DFT results

crystal & case & functional & remark & average cation–F bond length for surface F coordinated to 1 cation [Å] & mean Bader charge on surface fluorine atoms coordinated to 1 cation [e] & mean surface M–(μ_4-O) bond distance [Å] & average Bader charge on surface O atoms bonded to 4 cations [e] \\
\hline
free-standing (010) slab of polar orthorhombic (Pca21) ZrO$_2$ with 2 cation layers & top and bottom surfaces each losing 2 O per 27 Å² cell and gaining 2 F per O lost, polar direction c & r2SCAN+rVV10 & not checked against measurements; it may have no barrier to the lower form; only metastable & 1.88 & -0.64 & 2.19 & -1.35 \\